Calculated properties

Task: estimate the DFT-r2SCAN result for Y8NiSn2 (C2/m).
Answer: principal EFG component V_zz at the Ni site 5.42 ×10²¹ V/m², Ni-site field-gradient asymmetry parameter 0.33, abs(C_Q) for Ni 21.2 MHz, frequency of the uppermost Ni NQR line 10.8 MHz, principal EFG component V_zz at the Sn site 10.2 ×10²¹ V/m² and Sn-site field-gradient asymmetry parameter 0.20

Task: estimate the DFT-r2SCAN result for K2LiSbO4 (I-4).
Answer: principal EFG component V_zz at the Li site 0.158 ×10²¹ V/m², Li-site field-gradient asymmetry parameter 0.00, abs(C_Q) for Li 0.153 MHz, frequency of the uppermost Li NQR line 0.076 MHz, principal EFG component V_zz at the Sb site 3.70 ×10²¹ V/m² and Sb-site field-gradient asymmetry parameter 0.00

Q: What does r2SCAN+U give for TiO (P-62m)?
A: The principal EFG component V_zz at the O site is -1.28 ×10²¹ V/m², the O-site field-gradient asymmetry parameter is 0.77, the abs(C_Q) for O is 0.792 MHz and the frequency of the uppermost O NQR line is 0.218 MHz.

Task: estimate the DFT-r2SCAN result for La2FeCoSi2 (P-4m2).
Answer: principal EFG component V_zz at the Co site -4.84 ×10²¹ V/m², Co-site field-gradient asymmetry parameter 0.00, abs(C_Q) for Co 49.1 MHz, frequency of the uppermost Co NQR line 10.5 MHz, principal EFG component V_zz at the Si site -0.95 ×10²¹ V/m² and Si-site field-gradient asymmetry parameter 0.92

Task: estimate the DFT-r2SCAN result for Sr2ZnRhO6 (I4/m).
Answer: principal EFG component V_zz at the Sr site -4.12 ×10²¹ V/m², Sr-site field-gradient asymmetry parameter 0.00, abs(C_Q) for Sr 30.3 MHz, frequency of the uppermost Sr NQR line 5.06 MHz, principal EFG component V_zz at the Zn site 1.38 ×10²¹ V/m² and Zn-site field-gradient asymmetry parameter 0.00

Task: estimate the DFT-r2SCAN result for VCu (P21/m).
Answer: principal EFG component V_zz at the V site 1.32 ×10²¹ V/m², V-site field-gradient asymmetry parameter 0.22, abs(C_Q) for V 1.65 MHz, frequency of the uppermost V NQR line 0.353 MHz, principal EFG component V_zz at the Cu site -0.70 ×10²¹ V/m² and Cu-site field-gradient asymmetry parameter 0.81

Q: What does DFT-r2SCAN give for BaRhOF4 (Pbcm)?
A: The principal EFG component V_zz at the O site is 8.65 ×10²¹ V/m², the O-site field-gradient asymmetry parameter is 0.14, the abs(C_Q) for O is 5.35 MHz and the frequency of the uppermost O NQR line is 1.60 MHz.

Task: estimate the DFT-r2SCAN result for BaCrRuP2 (I-4m2).
Answer: principal EFG component V_zz at the Ba site -9.86 ×10²¹ V/m², Ba-site field-gradient asymmetry parameter 0.00, abs(C_Q) for Ba 56.3 MHz, frequency of the uppermost Ba NQR line 28.1 MHz, principal EFG component V_zz at the Cr site 3.58 ×10²¹ V/m² and Cr-site field-gradient asymmetry parameter 0.00

Task: estimate the r2SCAN+rVV10 result for C20H28Ag2N4O10S2 (P-1).
Answer: principal EFG component V_zz at the Ag site -13.6 ×10²¹ V/m², Ag-site field-gradient asymmetry parameter 0.99, principal EFG component V_zz at the S site -22.2 ×10²¹ V/m², S-site field-gradient asymmetry parameter 0.62, abs(C_Q) for S 37.3 MHz and frequency of the uppermost S NQR line 19.8 MHz

Task: estimate the DFT-r2SCAN result for Ca2ScPaS6 (P21/c).
Answer: principal EFG component V_zz at the Ca site -1.90 ×10²¹ V/m², Ca-site field-gradient asymmetry parameter 0.74, abs(C_Q) for Ca 1.88 MHz, frequency of the uppermost Ca NQR line 0.378 MHz, principal EFG component V_zz at the Sc site -0.97 ×10²¹ V/m² and Sc-site field-gradient asymmetry parameter 0.56

Task: estimate the DFT-r2SCAN result for LaTiNbO6 (P-31c).
Answer: principal EFG component V_zz at the La site -5.03 ×10²¹ V/m², La-site field-gradient asymmetry parameter 0.00, abs(C_Q) for La 25.1 MHz, frequency of the uppermost La NQR line 5.37 MHz, principal EFG component V_zz at the Ti site -0.166 ×10²¹ V/m² and Ti-site field-gradient asymmetry parameter 0.00

Task: estimate the DFT-r2SCAN result for Sr5Zn4Ga (P4/mmm).
Answer: principal EFG component V_zz at the Ga site -2.99 ×10²¹ V/m², Ga-site field-gradient asymmetry parameter 0.00, abs(C_Q) for Ga 12.4 MHz and frequency of the uppermost Ga NQR line 6.18 MHz

Task: estimate the DFT-r2SCAN result for La2Ag2In3 (Cmcm).
Answer: principal EFG component V_zz at the Ag site -4.40 ×10²¹ V/m² and Ag-site field-gradient asymmetry parameter 0.21

Q: What does DFT-r2SCAN give for KMn5Se8 (C2/m)?
A: The principal EFG component V_zz at the K site is 1.44 ×10²¹ V/m², the K-site field-gradient asymmetry parameter is 0.93, the abs(C_Q) for K is 2.09 MHz and the frequency of the uppermost K NQR line is 1.19 MHz.

Task: estimate the DFT-r2SCAN result for CaAlF5 (P21/c).
Answer: principal EFG component V_zz at the Ca site 2.28 ×10²¹ V/m², Ca-site field-gradient asymmetry parameter 0.98, abs(C_Q) for Ca 2.25 MHz, frequency of the uppermost Ca NQR line 0.432 MHz, principal EFG component V_zz at the Al site 2.35 ×10²¹ V/m² and Al-site field-gradient asymmetry parameter 0.10

Task: estimate the r2SCAN+rVV10 result for In6SnBi2 (Amm2).
Answer: principal EFG component V_zz at the Sn site 9.61 ×10²¹ V/m², Sn-site field-gradient asymmetry parameter 0.09, principal EFG component V_zz at the Bi site 17.0 ×10²¹ V/m², Bi-site field-gradient asymmetry parameter 0.56, abs(C_Q) for Bi 173 MHz and frequency of the uppermost Bi NQR line 28.1 MHz